Simulation summary

r2SCAN meta-GGA gives Zr on Al's site at the coherent twin boundary on (111) in Al3Sc (Pm-3m, #221) a QTAIM charge of Zr in the site adjacent to the fault plane of 0.51 e, a shortest interatomic distance from Zr at the site adjacent to the fault plane (closest site) of 2.849 Å, a QTAIM charge of Zr at a site remote from the fault of 0.52 e, a distance between Zr and its closest neighboring atom, far from the fault of 2.887 Å and a relaxation volume at a bulk-like site far from the fault plane of 13.6 Å^3.
r2SCAN meta-GGA gives the Al(Hf)–V(O) pair in HfZrO4 (Pc, #7) (polar orthorhombic phase, Hf and Zr in alternate (001) planes, charge -1, on the O site with 2 Hf at 2.13 to 2.25 Å and 2 Zr at 2.13 to 2.26 Å) (remark: the vacancy's electrons may be shared out unevenly) a net Bader charge of one zirconium atom located 3.0 Å from the centre of the defect of 2.29 e, a net Bader charge of one oxygen atom located 3.0 Å from the centre of the defect of -1.41 e, a net Bader charge of one oxygen atom located 3.1 Å from the centre of the defect of -1.33 e, a net Bader charge of one oxygen atom located 3.3 Å from the centre of the defect of -1.36 e, a net Bader charge of one oxygen atom located 3.7 Å from the centre of the defect of -1.35 e and a net Bader charge of one oxygen atom located 4.3 Å from the centre of the defect of -1.32 e.
r2SCAN on r2SCAN+rVV10 geometries predicts that a Zr atom (in C8H26N4Zr; bonded to 4 N, and to 2 O of the surface) of reacted Zr(NMe2)4 (turned into C8H26N4Zr (with H2 from the slab, on O)) on α-cristobalite SiO2(101) with 4.9 Q³ silanols/nm² (coverage 0.61 per nm²) (remark: other products may be lower) has a Bader atomic charge q(Zr) in the electronic ground state of 2.50 e, a Zr Bader charge (core-hole state, incl. hole charge) of 2.44 e and a core-hole-induced increase in the adsorbate's Bader electron count (overestimates CT) of 0.24.
r2SCAN on r2SCAN+rVV10 geometries gives a surface Zr atom (bonded to 6 O, and to N of the adsorbate; 1.2 Å below the adsorbate-free surface's top heavy atom) beside reacted trisilylamine (split into SiH3 (on O) and H6NSi2 (on Zr)) on clean monoclinic ZrO2(-111) slab (coverage 0.75 per nm²) (remark: other products may be lower) a Bader atomic charge q(Zr) in the electronic ground state of 2.63 e and a Zr Bader charge (core-hole state, incl. hole charge) of 2.66 e.
r2SCAN on r2SCAN+rVV10 geometries predicts that a Zr atom (in Cl3Zr; bonded to 3 Cl, and to 2 O of the surface) of the adsorbed product of the step O-H* + ZrCl4 → O-ZrCl3* + HCl on hydroxylated wurtzite ZnO(0001), with 5.6 bridging OH per nm² (coverage 0.92 per nm²) (remark: the slab has an unscreened polarization field; the product may have lower forms) has a Bader atomic charge q(Zr) in the electronic ground state of 2.45 e.
r2SCAN on r2SCAN+rVV10 geometries gives a Zr atom (bonded to 4 Cl, and to 4 Rh of the surface) of intact adsorbed ZrCl4 on pristine rhodium (111) substrate (coverage 1.01 per nm²) a Bader atomic charge q(Zr) in the electronic ground state of 2.01 e, a Zr Bader charge (core-hole state, incl. hole charge) of 1.73 e and a core-hole-induced increase in the adsorbate's Bader electron count (overestimates CT) of 1.11.
r2SCAN (VASP) predicts that Zr on Ga's site at the antiphase boundary on (110) in GaSb (F-43m) (charge +1) has a QTAIM charge of Zr in the site adjacent to the fault plane of 1.5 e, a closest zirconium–gallium contact at the position nearest the plane of the fault of 2.685 Å, a Zr off-site displacement (site nearest the fault plane) of 0.13 Å, a QTAIM charge of Zr at a site remote from the fault of 1.5 e, a d_min(Zr–Sb) far from the fault of 2.811 Å and an off-site shift Δr(Zr) at a site remote from the fault of 0.02 Å.
r2SCAN meta-GGA predicts that the Zr(Hf)–O(i) pair in baddeleyite-type HfO2 (charge -2, atom: Zr with 8 O at 2.08 to 2.52 Å, part of the defect) has a ground-state q_Bader(Zr) of 2.64 e.
r2SCAN meta-GGA predicts that a Zr atom (bonded to 6 O at 2.03 to 2.42 Å and 1 N at 2.32 Å; 2.5 Å into the amorphous ZrO2 from the electrode's outer plane) in a stack of amorphous ZrO2 between TiN(001) electrodes (remark: one small model of the interface; the stack has a lower, rebuilt form) has a net atomic charge of Zr from Bader analysis of the ground state of 2.63 e and a change in the atom's electron count on creating its core hole, for bands within about 1 eV of the Fermi level of 0.88.
r2SCAN on r2SCAN+rVV10 geometries predicts that a Zr atom (bonded to 4 Cl, and to 2 Ir of the surface) of intact adsorbed ZrCl4 on pristine iridium (111) substrate (coverage 0.98 per nm²) has a Bader atomic charge q(Zr) in the electronic ground state of 2.13 e, a Zr Bader charge (core-hole state, incl. hole charge) of 1.87 e and a core-hole-induced increase in the adsorbate's Bader electron count (overestimates CT) of 1.05.
r2SCAN meta-GGA predicts that Zr on B's site at the coherent twin boundary on (111) in BN (F-43m) (a rotation twin, charge +1) has a QTAIM charge of Zr in the site adjacent to the fault plane of 2.26 e, a shortest interatomic distance from Zr at the site adjacent to the fault plane (closest site) of 1.899 Å, a QTAIM charge of Zr at a site remote from the fault of 2.26 e and a distance between Zr and its closest neighboring atom, far from the fault of 1.906 Å.
r2SCAN on r2SCAN+rVV10 geometries gives a Zr atom (bonded to 3 N and 5 C, and to Si of the surface) of intact adsorbed ZrCp(NMe2)3 on bare Si(100), with buckled dimers (p(2×2)) (coverage 0.85 per nm²) (remark: partly dissociated, with a bond stretched by over 18%) a Bader atomic charge q(Zr) in the electronic ground state of 2.15 e.
r2SCAN (VASP) gives Zr on In's site at the intrinsic stacking fault on (111) in InP (F-43m) (charge +1) a QTAIM charge of Zr in the site adjacent to the fault plane of 1.9 e, a closest zirconium–phosphorus contact at the position nearest the plane of the fault of 2.536 Å, a Zr off-site displacement (site nearest the fault plane) of 0.03 Å, a QTAIM charge of Zr at a site remote from the fault of 1.9 e, a d_min(Zr–P) far from the fault of 2.539 Å and an off-site shift Δr(Zr) at a site remote from the fault of 0.00 Å.
r2SCAN+rVV10 gives single Zr atom on free-standing monolayer 1H-WS2 with a V_WS3 vacancy complex (one W and three neighbouring S, cut from the upper face) (where it lands from above) a Bader partial charge of zirconium of 1.61 e, an atomic moment of zirconium by Hirshfeld analysis of 0.29 μ_B, a total magnetic moment of 2 μ_B, a shortest Zr–S distance d_min of 2.46 Å and a shortest Zr–W distance d_min of 3.12 Å.
r2SCAN on r2SCAN+rVV10 geometries predicts that a Zr atom (bonded to 4 N, and to N of the surface) of intact adsorbed Zr(NMe2)4 on amorphous Si3N4 with 4.3 NH2 and 4.3 NH per nm² (coverage 0.86 per nm²) (remark: one small patch, and a learned potential made the glass; the surface is metastable, as it has a lower form; partly dissociated, with a bond stretched by over 18%; a bond of the surface opens) has a Bader atomic charge q(Zr) in the electronic ground state of 2.35 e, a Zr Bader charge (core-hole state, incl. hole charge) of 2.25 e and a core-hole-induced increase in the adsorbate's Bader electron count (overestimates CT) of 0.18.
r2SCAN+rVV10 gives single Zr atom on S-deficient freestanding monolayer 1T-HfS2, with a closest pair of S atoms removed from the top and bottom surfaces (where it lands) a Bader partial charge of zirconium of 1.36 e, an atomic moment of zirconium by Hirshfeld analysis of 0.06 μ_B, a total magnetic moment of 2 μ_B, a shortest Zr–S distance d_min of 2.42 Å and a shortest Zr–Hf distance d_min of 3.10 Å.
r2SCAN meta-GGA gives the point defect P(Si) in zircon-type ZrSiO4 (charge +1, atom: Zr with 8 O at 2.12 to 2.36 Å, 3.0 Å from the defect) a ground-state q_Bader(Zr) of 2.75 e and a change in Zr Bader charge relative to the perfect crystal of 0.00 e.
r2SCAN meta-GGA gives a Zr atom (bonded to 6 O at 2.06 to 2.14 Å; 5.0 Å into the amorphous ZrO2 from the electrode's outer plane) in a stack of amorphous ZrO2 between Pt(111) electrodes (remark: one small model of the interface) a net atomic charge of Zr from Bader analysis of the ground state of 2.65 e and a change in the atom's electron count on creating its core hole, for bands within about 1 eV of the Fermi level of 0.08.
r2SCAN meta-GGA predicts that Zr on Ga's site at the I2 stacking fault on (0001) in GaN (P6_3mc, #186) (charge +1) has a QTAIM charge of Zr in the site adjacent to the fault plane of 2.30 e, a shortest interatomic distance from Zr at the site adjacent to the fault plane (closest site) of 2.05 Å, a QTAIM charge of Zr at a site remote from the fault of 2.32 e and a distance between Zr and its closest neighboring atom, far from the fault of 2.052 Å.
r2SCAN+rVV10 gives lone zirconium atom on a free-standing one-layer 1T-PtSe2 membrane with one missing Se atom in the top face (where it lands from above) a Bader partial charge of zirconium of 1.75 e, an atomic moment of zirconium by Hirshfeld analysis of 0.00 μ_B, a total magnetic moment of 0 μ_B and a shortest Zr–Pt distance d_min of 2.51 Å.
r2SCAN+rVV10 predicts that one Zr atom on free-standing graphene with a six-atom hole (one ring) whose 6 rim atoms are replaced by O (where it lands) has a Bader partial charge of zirconium of 0.98 e and a shortest Zr–O distance d_min of 2.53 Å.
r2SCAN meta-GGA predicts that cleavage through a sheet of Zr on Cu sites in the (111) plane of Cu (Fm-3m) (4.52 Zr per nm² or 1 per 4 primitive cells of the plane, neutral cell, cut between atomic planes 2.06 Å apart, with Zr in the crystal before cleaving) has a partial charge on zirconium from Bader analysis of 1.42 e, a closest Zr-Cu contact of 2.527 Å and a sheet-normal dilatation of 0.30 Å.
r2SCAN meta-GGA gives Zr on Ru's site at the top of the slip by 1/3[1-100] on (0001) in Ru (P6_3/mmc, #194) a QTAIM charge of Zr in the site adjacent to the fault plane of 1.58 e, a shortest interatomic distance from Zr at the site adjacent to the fault plane (closest site) of 2.687 Å, a QTAIM charge of Zr at a site remote from the fault of 1.57 e, a distance between Zr and its closest neighboring atom, far from the fault of 2.712 Å and a relaxation volume at a bulk-like site far from the fault plane of 6.7 Å^3.
r2SCAN meta-GGA gives a Zr atom (bonded to 4 O at 2.18 to 2.74 Å, 1 N at 2.19 Å and 1 Al at 3.12 Å; bonded to the added Al; 2.5 Å into the orthorhombic Hf0.5Zr0.5O2 from the electrode's outer plane that the polarization points towards) at Al on Ti's site (in the electrode's outer plane that the polarization points towards) in a stack of TiN(111)/o-Hf0.5Zr0.5O2/TiN(111) capacitor (remark: one small model of the interface; includes a wider rearrangement of the stack; atoms move off their sites; the stack's own moments are left out) a net atomic charge of Zr from Bader analysis of the ground state of 1.93 e and a change in the atom's electron count on creating its core hole, for bands within about 1 eV of the Fermi level of 1.10.